crystal & space group & system & theory & result \\
\hline
Sc2Ir2B & Pmmm & - & r2SCAN & magnetic moment 0.00 μB/atom \\
BeInBS4 & I-4 & - & r2SCAN & density 3.48 g/cm³; cohesive energy 4.20 eV/atom \\
Zn2V2O7 & P-1 & - & r2SCAN & formation energy -2.19 eV/atom \\
Bi3GaSe6 & Pm & - & r2SCAN+rVV10 & density 6.72 g/cm³; energy above competing phases 43 meV/atom; cohesive energy 3.15 eV/atom \\
Ag5TiS4 & P-1 & - & r2SCAN+rVV10 & density 6.34 g/cm³; energy above competing phases 29 meV/atom; cohesive energy 3.80 eV/atom; states at Fermi level 0.18 per eV per atom \\
AsFZr & Pnma & - & r2SCAN+rVV10 & formation energy -2.21 eV/atom \\
Cu$_2$MnO$_6$Ti & P1 & - & r2SCAN+U & formation energy -1.77 eV/atom \\
Cd$_3$CuO$_4$ & Pm & - & r2SCAN+U & density 6.65 g/cm³; energy above competing phases 144 meV/atom \\
CCrNi & R$\bar{3}$m & - & r2SCAN & largest atomic moment 1.23 μB; magnetisation 0.00 T; size of the spin polarisation at Fermi level 0.00 %; lead of parallel spins over the best other order -12 meV per magnetic atom \\
CoNaNiO$_6$V & C2 & - & r2SCAN+U & largest atomic moment 2.89 μB; magnetisation 0.29 T; lead of parallel spins over the best other order -146 meV per magnetic atom \\
CaAl2Te4 & P4/nbm & - & r2SCAN+rVV10 & formation energy -0.92 eV/atom \\
CuHfO$_3$ & P6$_3$mc & - & r2SCAN+U & largest atomic moment 0.69 μB; magnetisation 0.00 T; lead of parallel spins over the best other order -1 meV per magnetic atom \\
F$_2$S & P4$_2$/mnm & - & diffusion Monte Carlo on cohesion (with LDA's fixed nodes, against r2SCAN) & correction by diffusion Monte Carlo to the cohesive energy -0.20 eV per atom \\
Nb6BiSb & F4132 & (210) surface & r2SCAN & surface energy 2.01 J/m2 \\
F$_{15}$Ni$_3$Sc & R32 & - & the RPA on formation and cohesion (on r2SCAN's orbitals) & formation energy by the RPA -1.86 eV per atom; cohesive energy by the RPA 3.31 eV per atom \\
O$_4$Zn$_5$ & P$\bar{4}$m2 & - & r2SCAN & magnetic moment 0.00 μB/atom \\
FeNi$_4$O$_5$ & I4/m & - & r2SCAN+U & magnetic moment 0.00 μB/atom \\
Au$_2$O$_4$Sr$_3$ & Pnma & - & r2SCAN & magnetic moment 0.00 μB/atom \\
Ni2FeF7 & P21212 & - & r2SCAN+U & density 4.48 g/cm³; energy above competing phases 17 meV/atom \\
AlCrO$_3$ & P321 & - & r2SCAN+U & largest atomic moment 2.40 μB; magnetisation 0.00 T; lead of parallel spins over the best other order -150.9 meV per magnetic atom \\
Al$_7$BBe$_4$O$_{16}$ & P1 & - & r2SCAN & magnetic moment 0.00 μB/atom \\
VCu2Au & P4/nmm & - & r2SCAN & density 11.47 g/cm³; energy above competing phases 79 meV/atom; cohesive energy 3.97 eV/atom; states at Fermi level 0.50 per eV per atom \\
MgO$_4$SiV & P4$_1$22 & - & HSE06 & computed band gap 4.00 eV \\
AsO$_6$V$_2$ & Pc & - & HSE06 & bulk modulus in HSE06 253 GPa; shear modulus in HSE06 131 GPa; Young's modulus in HSE06 334 GPa \\